{"formula": "bare (10-10) surface of GaN", "case": "ordered monolayer of the carboxylic acid C7H5F9O2 (R-COOH → RCOO* + H*, R = 1H,1H,2H,2H-perfluorohexyl, H* on a surface anion), coverage 2.43 molecules nm⁻², 2 per surface cell", "xc": "r2SCAN+rVV10 on rev-vdW-DF2 geometries", "remark": "this kind of calculation missed its lab check; such changes were mostly too negative", "work function change upon coating (vacuum level shift, no band bending) [eV]": -0.06}
{"formula": "A-La2O3", "case": "(Ge_La–Zr_La) defect complex, charge -2, atom: O with 1 Zr at 2.03 Å and 2 La at 2.32 to 2.33 Å, 2.0 Å from the defect", "xc": "PBEsol ΔSCF on r2SCAN geometries", "remark": "such values missed their lab check", "oxygen 1s core-electron binding energy minus its value at the same site in the defect-free lattice [eV]": -0.14, "O 1s core-level shift with respect to the site-averaged pristine bulk value [eV]": -0.01}
{"formula": "ordered Ga0.75Al0.25P", "sg": "No. 215", "case": "Mg_Al, ordered phase of the alloy", "xc": "DD-RSH-CAM + a hydrogenic model with r2SCAN's band mass", "remark": "this method missed its lab check", "E(0/1−) - E_VBM [eV]": 0.08, "E_CBM - E(0/1−) [eV]": 2.30}
{"formula": "reaction SiH2I2* → SiH2I* + I* on Si-terminated CoSi2(111) precovered with 2.7 Me-amd per nm²", "case": "1.49 nm² cell, Me-amd: N,N'-dimethylacetamidinate", "xc": "harmonic transition-state theory on r2SCAN+rVV10//rev-vdW-DF2", "remark": "the same calculation in rev-vdW-DF2 missed its lab check on clean surfaces' barriers; the layer has a lower arrangement that the search missed; the barrier may be too low, as DFT didn't follow the whole path", "log10 of the forward rate coefficient in s⁻¹ at 200 °C": 10.7, "log10 of the forward rate coefficient in s⁻¹ at 300 °C": 10.9, "log10 of the forward rate coefficient in s⁻¹ at 400 °C": 11.1, "log10 of the probability of reaction per impinging gas molecule at 300 °C, provided the layer does not block it": -0.1}
{"formula": "SiH2Cl2* → SiHCl2* + H* on Co/Si-terminated CoSi(100) with 3.2 Me-amd per nm²", "case": "1.56 nm² cell, Me-amd: N,N'-dimethylacetamidinate", "xc": "rev-vdW-DF2", "remark": "this method missed its lab check on clean surfaces' barriers; the layer has a lower arrangement that the search missed; only an estimate, as no saddle converged; it binds differently on the clean surface; the clean surface's cell may differ in width; the top lies below the separated reactants or products", "transition-state energy relative to that on the clean surface, both referenced to the gas phase [eV]": 0.87}
{"formula": "Al3Ir", "sg": "No. 194", "case": "free-standing 0.64 nm thick (11-20) film, 3-layer slab", "xc": "PBEsol on rescaled r2SCAN geometries", "remark": "this method missed its lab check on elements' work functions", "work function [eV]": 4.65}
{"formula": "gas-phase oxidative addition Mo(EtCp)2 + CH3OH → MoH(CH3O)(EtCp)2", "xc": "transition-state theory with Eckart tunneling on PBE0-D3(BJ)//ωB97X-D3(BJ)", "remark": "the same calculation in ωB97M-V missed its lab check on rates; needs a change of spin, so may be far slower; another path, which needs no crossing of spins, may set the rate; may be far slower at low pressure", "log10 of the singlet-channel high-pressure limiting rate coefficient in cm³ molecule⁻¹ s⁻¹ at 100 °C": -22.7, "log10 of the singlet-channel high-pressure limiting rate coefficient in cm³ molecule⁻¹ s⁻¹ at 200 °C": -21.4, "log10 of the singlet-channel high-pressure limiting rate coefficient in cm³ molecule⁻¹ s⁻¹ at 300 °C": -20.4, "log10 of the singlet-channel high-pressure limiting rate coefficient in cm³ molecule⁻¹ s⁻¹ at 400 °C": -19.7}
{"formula": "WC", "sg": "No. 187", "case": "S_i, energetically most favorable site, S from gaseous S2 dislodges C and takes its place, 6 W and 9 C around S, host C moved off regular sites", "xc": "DFT-r2SCAN", "remark": "not checked against measurements", "heat of solution without zero-point correction [eV]": 5.35, "ZPE-corrected solution energy [eV]": 5.41}
{"formula": "PtAl2", "sg": "No. 225", "case": "vacancy-assisted Ni migration, Al-substitutional, in a pair with V_Al, rich limits at Δμi = 0 or zero vacancy formation energy, whichever is reached first, without other compounds", "xc": "optB86b-vdW on r2SCAN geometries", "remark": "the same calculation in r2SCAN missed its lab check; diffusion in real samples may be far faster", "diffusion activation energy at the equilibrium vacancy concentration under Pt-rich conditions [eV]": 1.89, "diffusion activation energy at the equilibrium vacancy concentration under Al-rich conditions [eV]": 3.21}
{"formula": "wurtzite AlN", "sg": "No. 186", "case": "(Ge_Al–Si_Al) defect complex, charge -1, spin 1/2, about Cs symmetry, nucleus: Al with 4 N at 1.87 to 1.90 Å, 5.12 Å from the atom with the most spin, mean of 2 alike", "xc": "DFT-HSE06", "remark": "this charge is never the stable one", "²⁷Al quadrupolar coupling constant [MHz]": 2.13, "electric field gradient asymmetry parameter": 0.83, "Voronoi spin population of the atom [electrons]": 0.006, "atomic s spin population ρs (PAW sphere) [electrons]": 0.002, "p-orbital spin population in the atom's PAW sphere [electrons]": 0.002, "d-projected spin magnetization within the atom's PAW sphere [electrons]": 0.001}
{"formula": "amorphous In-Ga-Zn oxide (In:Ga:Zn = 2:1:3)", "case": "In atom (bonded to 6 O at 2.18 to 2.24 Å), defect-free, quenched sample 4", "xc": "HSE06 on r2SCAN geometries", "remark": "such values missed their lab check, which had only other elements; a learned potential made the glass; the sign means little, as η is near 1", "¹¹⁵In quadrupolar coupling constant C_Q [MHz]": -138}
{"formula": "diamond (space group Fd-3m) doped with 3.12 at.% substitutional germanium on carbon sites (5.5×10²¹ atoms/cm³)", "case": "without spin-orbit coupling, periodic arrangement of neutral dopant atoms, undoped bulk r2SCAN cell dimensions", "xc": "HSE06 on r2SCAN geometries", "remark": "not checked against measurements", "doped-to-undoped conduction band velocity ratio at the filling level for one electron per dopant, corrected for supercell band folding": 0.97, "unfolded conduction-band spectral weight at the Fermi level expected for one electron per dopant [%]": 90, "germanium admixture in the conduction band at the level reached if each dopant gave one electron [%]": 7.7, "pre-doping CB weight on the replaced atom at EF for 1 e⁻ per dopant [%]": 3.1}